First-principles data

With a mean-field microkinetic model on r2SCAN+rVV10//rev-vdW-DF2 (worse than guessing on published processes), we obtain for thermal ALD of Ru on Ru(0001) from Ru(chd)(CO)3, then O3, then H2 (doses: 10 Pa for 2 s then 100 Pa for 10 s then 100 Pa for 10 s, with 5 s purges, chd: 1,3-cyclohexadiene) (remark: this model missed its lab check; the model has no sink for the precursor's carbon, so any that stays limits growth) a lowest temperature of the ALD window (scanned from 50 to 400 °C) of 125 °C.